ZrSnS (P4/nmm) / r2SCAN+rVV10 / elastic shear modulus: 54 GPa / Young's modulus: 140 GPa
Ge₄SeTe₃ (Pm) / r2SCAN+rVV10 / elastic shear modulus: 16 GPa / Young's modulus: 39 GPa
B9C2N9 (R3m) / r²SCAN / elastic shear modulus: 414 GPa / Young's modulus: 920 GPa
BaO₄Zn₃ (Cmc2₁) / r²SCAN / elastic shear modulus: 41 GPa / Young's modulus: 108 GPa